O vacancy with added F near the amorphous ZrO2/amorphous Al2O3 interface, 0.9 Å into the amorphous Al2O3 from interface 1 by hybrid DFT (HSE06) (remark: one site in one model; includes a wider rearrangement of the stack; not checked against measurements) => energy to release F to an interstitial site 5.5 Å into amorphous Al2O3, Fermi level at the CBM of amorphous ZrO2 0.35 eV